With r2SCAN on r2SCAN+rVV10 geometries, we obtain for intact adsorbed SiMe2(NMe2)2 on bare Cu(100) (coverage 0.99 per nm²) a Φ (with adsorbate) of 2.90 eV.
Calculations on reacted SiMe2(NMe2)2 (split into C4H12NSi (on Ta), C2H5N (on Ta) and H (on Ta)) on clean Ta(110) surface (surface concentration Γ = 0.81 nm⁻²) with r2SCAN on r2SCAN+rVV10 geometries (remark: other products may be lower) yield a Φ (with adsorbate) of 3.45 eV.
With r2SCAN on r2SCAN+rVV10 geometries, we obtain for intact adsorbed SiHCl3 on clean Rh(111) surface (surface concentration Γ = 1.01 nm⁻²) (remark: at best metastable, as a reacted form is lower) a Φ (with adsorbate) of 4.08 eV.
With r2SCAN on r2SCAN+rVV10 geometries, we obtain for reacted InMe3 (split into CH3In (on Pt) and 2 × CH3 (on Pt)) on clean Pt(111) surface (surface concentration Γ = 0.94 nm⁻²) (remark: other products may be lower) a Φ (with adsorbate) of 4.66 eV.
With r2SCAN on r2SCAN+rVV10 geometries, we obtain for intact adsorbed Pt(MeCp)Me3 on bare NiAl(110) (coverage 1.08 per nm²) a Φ (with adsorbate) of 4.52 eV.
Calculations on intact adsorbed trisilylamine on bare cubic TaN(100), distorted (coverage 0.65 per nm²) with r2SCAN on r2SCAN+rVV10 geometries (remark: the thin slab distorts; the surface is metastable, as it has a lower form; at best metastable, as a reacted form is lower; a bond of the surface opens) yield a Φ (with adsorbate) of 3.47 eV.
Calculations on intact adsorbed Si2H6 on clean Co(0001) surface (surface concentration Γ = 1.19 nm⁻²) with r2SCAN on r2SCAN+rVV10 geometries (remark: partly dissociated, with a bond stretched by over 18%; at best metastable, as a reacted form is lower) yield a Φ (with adsorbate) of 4.37 eV.
Calculations on intact adsorbed C2H2 on clean Mo(110) surface (surface concentration Γ = 0.89 nm⁻²) with r2SCAN on r2SCAN+rVV10 geometries yield a Φ (with adsorbate) of 4.36 eV.